formula & symmetry & method & energy of mixing from Nb2GeSe and Ta2GeSe in the Imm2 structure [meV/atom] \\
\hline
Ta3NbGe2Se2 & C2 & WC & 4.275 \\
NbTaGeSe & P1 & WC & -0.919 \\